Calculated properties

PBE gives Ti3SeS2 (space group P-6m2, #187) (+1% [0001] uniaxial strain) an a of 3.307 Å, a cell length c of 9.947 Å, a density of 5.052 g cm⁻³, an avg. NN distance r_NN of 2.510 Å, a distance from sulfur to the closest atom in its first coordination shell of 2.490 Å and a distance from sulfur to the furthest atom in its first coordination sphere of 2.501 Å.

PBEsol gives MnS2 (manganese disulfide) (space group Pnnm, #58) (-1.5% [100] uniaxial strain) an a of 4.556 Å, a lattice constant b of 5.486 Å, a cell length c of 3.210 Å, a density of 4.927 g cm⁻³, an avg. NN distance r_NN of 2.204 Å and a distance from sulfur to the closest atom in its first coordination shell of 2.204 Å. When unstrained MnS2 (cubic, Pa-3) is measured, the density is 3.463 g/cm³.

PBEsol gives In6Te7 (space group P21/m, #11) (at 4 GPa) an a of 9.631 Å, a lattice constant b of 4.219 Å, a cell length c of 17.89 Å, a density of 7.361 g cm⁻³, an avg. NN distance r_NN of 2.892 Å and a distance from indium to the closest atom in its first coordination shell of 2.837 Å.

r²SCAN gives NbZrHfN3 (space group P3m1, #156) an a of 3.192 Å, a cell length c of 7.770 Å, a density of 9.800 g cm⁻³, an avg. NN distance r_NN of 2.228 Å, a distance from hafnium to the closest atom in its first coordination shell of 2.211 Å and a distance from hafnium to the furthest atom in its first coordination sphere of 2.248 Å.